Calculated properties

Hf2PdSi2 (Immm), As substituting for Si, 1 in 16
functional: MACE-MPA-0 (machine-learned potential)
energy of substitution: 0.48 eV

InGa2AlO6 (R-3), (11-20) surface, 7.8 Å film
functional: r2SCAN meta-GGA
E$_{vac}$ − E$_{CBM}$: 4.84 eV

hexagonal MnPtGe (P$\bar{6}$m2, No. 187), (11$\bar{2}$0) face, 6.4 Å film
functional: r2SCAN meta-GGA
workfunction: 4.63 eV

orthorhombic Ni$_5$SnAs$_2$ (Immm, No. 71)
functional: MS-PBEl
density of electronic states g(E) within roughly 0.2 eV on either side of the Fermi level: 0.655 states/eV per atom

orthorhombic HfAl$_3$ (Fmmm, No. 69)
functional: r2SCAN meta-GGA
remark: doubtful: two programs disagree under PBEsol
optical extinction coefficient at a wavelength of 589 nm: 2.376

tetragonal ordered Ba$_{0.5}$Sr$_{0.5}$TiSn$_2$O$_6$ (I4mm, No. 107)
functional: DFT (PBEsol)
volume: 13.0 Å^3/atom

Zr3Pd3PtAs4 (Cm)
functional: AM05
remark: doubtful: it includes the strain energy of another functional's geometry
energy of mixing ΔE$_{mix}$ (reference states: Zr$_3$Pt$_4$As$_4$ and Zr$_3$Pd$_4$As$_4$, both in space group I$\bar{4}$2m): -0.865 meV per atom

FeNb2O6 (C2/m)
functional: PBEsol+DMFT
largest lasting magnetic moment of any d shell in the paramagnetic regime: 3.864 μ_B
instantaneous d-shell moment (maximum over sites): 3.885 μ_B

hexagonal Nb$_2$RuAl$_3$ (P6$_3$/mmc, No. 194)
functional: MACE-MPA-0 (machine-learned potential)
compression modulus: 142 GPa

MgBi2O6 (P42/mnm), As substituting for Bi, 6.25% As
functional: optB88-vdW
theoretical HOMO-LUMO energy gap ΔE$_{HL}$: 0.000 eV

rutile VO$_2$ (P4$_2$/mnm, No. 136), (100) face, 9.1 Å film
functional: r2SCAN meta-GGA
total magnetic moment per atom: 0.33 Bohr magnetons per atom

trigonal Ti$_2$TaRu$_6$Al$_3$ (P$\bar{3}$m1, No. 164), neutral titanium antisite on the aluminum site (site 1 of 2), 36-atom cell, from the pure elements
functional: HSE06 hybrid DFT
remark: doubtful: it includes the strain energy of another functional's geometry
energy of formation: -0.51 eV

cubic Mn$_2$CoGa (F$\bar{4}$3m, No. 216), substitutional platinum impurity at the cobalt site, 1 in 8
functional: DFT (PBEsol)
remark: doubtful
energy of substitution: -0.22 eV

MoRu4Al3 (I4/mmm), Ag substituting for Ru, 1 in 16
functional: SG4
remark: doubtful
energy of substitution: 1.21 eV

CrTiSiN (R3m), (11-20) surface, 5.8 Å film
functional: HSE06 hybrid DFT
density of electronic states g(E) within roughly 0.2 eV on either side of the Fermi level: 0.311 states/eV per atom
spin polarisation in the vicinity of the Fermi level: -20.74 %
maximum local spin moment: 2.947 μ_B

hexagonal NbAu$_2$ (P6/mmm, No. 191), substitutional antimony impurity at the niobium site, 25% Sb
functional: HSE06 hybrid DFT
density of electronic states g(E) within roughly 0.4 eV on either side of the Fermi level: 0.400 states/eV per atom

wolframite-type NiMoO$_4$ (P2/c, No. 13), substitutional rhenium impurity at the nickel site, 1 in 4
functional: DFT (PBEsol)
remark: not the ground state; doubtful
energy of substitution: -0.33 eV

hexagonal CoNiGe (P$\bar{6}$2m, No. 189), (10$\bar{1}$0) face, 5.7 Å film
functional: DFT (PBEsol)
density of electronic states g(E) within roughly 0.2 eV on either side of the Fermi level: 1.143 states/eV per atom
spin polarisation in the vicinity of the Fermi level: -52.37 %
maximum local spin moment: 1.049 μ_B

SrCrMn2F8 (Cmmm, orthorhombic), (100) face, thickness t = 10.5 Å
functional: HISS
remark: not the ground state
IP: 6.09 eV

orthorhombic DyTi$_2$InGa$_3$ (Fmm2, No. 42)
functional: EV93
total magnetic moment per atom: 0.64 Bohr magnetons per atom

tetragonal CsMgBi (P4/nmm, No. 129), (100) face, 10.0 Å film
functional: TM
remark: doubtful: it includes the strain energy of another functional's geometry
surface formation energy: 0.40 J/m²

Hf5RuRh4 (P4/mmm), (110) surface, 9.3 Å film
functional: GAM
density of electronic states g(E) within roughly 0.2 eV on either side of the Fermi level: 0.658 states/eV per atom

15R-SiC (R3m), Cd substituting for Si (site 5 of 5), 1 in 35
functional: DD-RSH-CAM
remark: doubtful: the run may have ended in a false, metastable or unconverged electronic or spin state
theoretical largest eigenvalue gap in the neighborhood of the Fermi level: 1.835 eV
theoretical HOMO-LUMO energy gap ΔE$_{HL}$: 0.000 eV
maximum local spin moment: 0.354 μ_B
measured: undoped SiC (15R, R3m): band gap = 3.02 eV (0 K)

monoclinic Cu$_2$SiTe$_3$ (Cc, No. 9), substitutional iodine impurity at the tellurium site (site 3 of 3), 1 in 18
functional: r2SCAN meta-GGA
unit-cell parameter a: 7.281 Å
unit-cell parameter b: 12.59 Å
lattice parameter c: 7.252 Å
⟨d$_{NN}$⟩ (dopant site, 4-fold coordination): 2.714 Å
volumetric strain based on volume per atom: 1.096 %

hexagonal NbVNi$_6$ (P$\bar{6}$m2, No. 187)
functional: HSE06 hybrid DFT
speed of sound (longitudinal, polycrystalline): 6.404 km s⁻¹
transverse acoustic velocity v$_T$ in polycrystalline form: 3.394 km s⁻¹
θ$_D$ from the mean sound velocity: 502.1 K

Sc6PtSn2 (P31m), Sb substituting for Sn, 1 in 12
functional: r2SCAN meta-GGA
energy of substitution: -0.62 eV

tetragonal MoMnFeAl (P4mm, No. 99), substitutional copper impurity at the manganese site, 1 in 8
functional: r2SCAN meta-GGA
unit-cell parameter a: 2.926 Å
lattice parameter c: 5.820 Å
⟨d$_{NN}$⟩ (dopant site, 14-fold coordination): 2.718 Å
volumetric strain based on volume per atom: 0.271 %

monoclinic TaTe$_3$ (P2$_1$/m, No. 11), neutral tantalum vacancy (site 1 of 2), 32-atom cell
functional: r2SCAN+D3(BJ)
mean outward displacement of first-shell atoms from the defect site: 0.060 Å
displacement d$_{max}$ of the most displaced host atom: 0.273 Å

tetragonal ordered W$_{0.625}$Mo$_{0.375}$ (P4/mmm, No. 123), neutral molybdenum vacancy (site 2 of 2), 32-atom cell
functional: r2SCAN+rVV10
density of electronic states g(E) within roughly 0.4 eV on either side of the Fermi level: 0.541 states/eV per atom

cubic ordered CaSi$_{0.5}$Ge$_{0.5}$O$_3$ (Fm$\bar{3}$m, No. 225)
functional: HISS
remark: doubtful
hole effective mass m$_h$* harmonically averaged over directions: 0.884 m₀

trigonal Ta$_2$MoCo$_9$ (P$\bar{3}$m1, No. 164), (0001) face, 18.6 Å film
functional: HSE06 hybrid DFT
density of electronic states g(E) within roughly 0.2 eV on either side of the Fermi level: 0.440 states/eV per atom

NiAs-type AlAs (P6$_3$/mmc, No. 194), substitutional germanium impurity at the arsenic site, 1 in 36
functional: PET-OMat-S (machine-learned potential)
energy of substitution: 0.92 eV